First-principles data

At the r2SCAN+D3(BJ)-ATM level, a neutral Na vacancy in NaCaIrH6 (F-43m) (72-atom cell) shows a net spin moment of the cell of 1 μB and a largest spin moment on one atom of 0.096 μB. According to DFT-PBEsol, K-site Ba (Ba_K) in rubidium potassium niobium oxide Rb2KNbO4 (I-42m, tetragonal) (substitution level 1/4) (remark: doubtful) has a net spin moment of the cell of 0.185 μB and a largest spin moment on one atom of 0.013 μB. According to DFT-r2SCAN, Hf-site Lu (Lu_Hf) in OII-hafnium dioxide (substitution level 1/8) (remark: doubtful: the moment doesn't fit the electron count, so bands are partly filled on this k-mesh) has a net spin moment of the cell of 0.680 μB and a largest spin moment on one atom of 0.084 μB. According to DFT-HSE06, Zn-site In (In_Zn) in zinc aluminum telluride (P-42m, tetragonal) (substitution level 1/4) (remark: doubtful) has a net spin moment of the cell of 0.500 μB and a largest spin moment on one atom of 0.126 μB. At the r2SCAN+D3(BJ) level, Bi substituting for Os in OsCl4 (Cmmm) (1 in 6) shows a net spin moment of the cell of 3 μB and a largest spin moment on one atom of 1.334 μB. According to DFT-r2SCAN, a neutral interstitial Li atom (Li_i) in caesium tetrachloroferrate(III) (Pnma, orthorhombic) (supercell size: 24 atoms) has a net spin moment of the cell of 19 μB and a largest spin moment on one atom of 3.883 μB. At the DFT-PBEsol level, a neutral vacancy on the K sublattice (V_K) (site 1 of 2) in RuK4N6O12 (R-3, rhombohedral) (supercell size: 46 atoms) (remark: doubtful) shows a net spin moment of the cell of 0.324 μB and a largest spin moment on one atom of 0.188 μB. According to DFT (LDA), O-site P (P_O) in Ca3BSbO3 (P6_3/mmc, hexagonal) (substitution level 1/18) (remark: doubtful) has a net spin moment of the cell of 0.000 μB and a largest spin moment on one atom of 0.000 μB. At the B3LYP level, a neutral vacancy on the Sn sublattice (V_Sn) in thallium manganese tin telluride Tl2MnSnTe4 (I-42m, tetragonal) (supercell size: 32 atoms) (remark: not the ground state) shows a net spin moment of the cell of 16 μB and a largest spin moment on one atom of 4.402 μB. According to DFT-PBEsol, Zn substituting for Ga (site 1 of 2) in Ga2B3N5 (Cm) (1 in 6) (remark: doubtful) has a net spin moment of the cell of 0.330 μB and a largest spin moment on one atom of 0.060 μB. At the DFT (LDA) level, S-site P (P_S) (site 2 of 4) in tin bismuth sulfide SnBi4S7 (P-3m1, trigonal) (substitution level 1/21) (remark: doubtful: the moment doesn't fit the electron count, so bands are partly filled on this k-mesh) shows a net spin moment of the cell of 0.885 μB and a largest spin moment on one atom of 0.176 μB. According to MVS, Zr substituting for Ta (3-fold site) in Ba5Ta4O15 (P-3m1) (1 in 4) has a net spin moment of the cell of 1.027 μB and a largest spin moment on one atom of 0.269 μB. According to DFT (LDA), a neutral vacancy on the Zn sublattice (V_Zn) (site 2 of 2) in Zn3BeS2Se2 (Cmm2, orthorhombic) (supercell size: 32 atoms) (remark: doubtful: the moment doesn't fit the electron count, so bands are partly filled on this k-mesh) has a net spin moment of the cell of 0.853 μB and a largest spin moment on one atom of 0.084 μB. According to PBEsol+SOC, Ga-site Pb (Pb_Ga) (site 2 of 2) in AlGaB2N4 (P3m1, trigonal) (12.5% Pb substitution) has a net spin moment of the cell of 0.999 μB, a largest spin moment on one atom of 0.258 μB and a largest orbital moment on one atom, in size of 0.000 μB. According to LDA+U, Si-site Sn (Sn_Si) in copper(II) metasilicate (Pmma, orthorhombic) (25% Sn substitution) (remark: not the ground state) has a net spin moment of the cell of 4 μB and a largest spin moment on one atom of 0.701 μB. At the HLE17 level, Mg substituting for Tl in ScTlIn2Cl6 (R3) (1 in 4) shows a net spin moment of the cell of 0.996 μB and a largest spin moment on one atom of 0.197 μB. At the r2SCAN+D3(BJ)-ATM level, a neutral vacancy on the Br sublattice (V_Br) in PtCs2Cl2Br2 (Pmm2, orthorhombic) (supercell size: 28 atoms) shows a net spin moment of the cell of 1 μB and a largest spin moment on one atom of 0.549 μB. According to DFT-r2SCAN, Tl substituting for Si (site 1 of 2) in B3Si (Imma) (1 in 16) has a net spin moment of the cell of 1 μB and a largest spin moment on one atom of 0.130 μB. At the PBEsol+D3 level, a neutral vacancy on the H sublattice (V_H) in LaOH (R-3m, rhombohedral) (supercell size: 24 atoms) shows a net spin moment of the cell of 1 μB and a largest spin moment on one atom of 0.227 μB. At the DFT-PBEsol level, a neutral Ag-on-Al antisite defect (Ag_Al) in silver gold aluminum oxide AgAuAl2O4 (P-6m2, hexagonal) (supercell size: 32 atoms) (remark: doubtful) shows a net spin moment of the cell of 0.101 μB and a largest spin moment on one atom of 0.035 μB. At the mBEEF level, Nb-site Mn (Mn_Nb) in fergusonite yttrium orthoniobate (substitution level 1/4) shows a net spin moment of the cell of 2 μB and a largest spin moment on one atom of 1.717 μB. At the optB86b-vdW level, As-site Ge (Ge_As) in AsOF (Cc, monoclinic) (substitution level 1/12) shows a net spin moment of the cell of 1 μB. According to DFT-PBEsol, Mn-site Cr (Cr_Mn) in potassium manganese trichloride (P-1, triclinic) (substitution level 1/6) has a net spin moment of the cell of 1 μB and a largest spin moment on one atom of 4.160 μB. According to DFT-PBEsol, a neutral vacancy on the Cd sublattice (V_Cd) (site 2 of 4) in magnesium cadmium sulfide MgCd2S3 (Cm, monoclinic) (supercell size: 36 atoms) (remark: doubtful: the moment doesn't fit the electron count, so bands are partly filled on this k-mesh) has a net spin moment of the cell of 1.423 μB and a largest spin moment on one atom of 0.223 μB. At the mBJ level, In-site Hg (Hg_In) in indium pyrosilicate (Fd-3m, cubic) (substitution level 1/8) shows a net spin moment of the cell of 1 μB and a largest spin moment on one atom of 0.169 μB. According to r2SCAN+D3(BJ)-ATM, Se-site Sb (Sb_Se) in silver zinc aluminum selenide AgZn2AlSe4 (I-42m, tetragonal) (substitution level 1/16) (remark: doubtful) has a net spin moment of the cell of 0.334 μB and a largest spin moment on one atom of 0.084 μB. At the DFT-PBEsol level, a neutral vacancy on the Al sublattice (V_Al) (5-fold site) in yttrium aluminum oxide Y4Al4O11 (Pm, monoclinic) (supercell size: 38 atoms) shows a net spin moment of the cell of 1 μB and a largest spin moment on one atom of 0.038 μB. At the DFT (LDA) level, As substituting for O in CsK4CuO2Se (P4/mmm) (1 in 8) shows a net spin moment of the cell of 1 μB and a largest spin moment on one atom of 0.476 μB. According to N12, O-site C (C_O) (site 1 of 4) in calcium gallium oxide CaGa4O7 (C2/c, monoclinic) (substitution level 1/14) has a net spin moment of the cell of 2 μB and a largest spin moment on one atom of 0.845 μB. At the SCAN+rVV10 level, Ti-site Hf (Hf_Ti) in gadolinium titanate pyrochlore (substitution level 1/8) shows a net spin moment of the cell of 56 μB and a largest spin moment on one atom of 6.828 μB. At the DFT-PBEsol level, Pb-site Sb (Sb_Pb) in PbBrI (Pnma, orthorhombic) (substitution level 1/8) shows a net spin moment of the cell of 1 μB and a largest spin moment on one atom of 0.415 μB. At the r2SCAN+D3(BJ)-ATM level, a neutral interstitial Cu atom (Cu_i) in Au2Ba4AsP (P2/m, monoclinic) (supercell size: 32 atoms) (remark: doubtful) shows a net spin moment of the cell of 0.214 μB and a largest spin moment on one atom of 0.008 μB.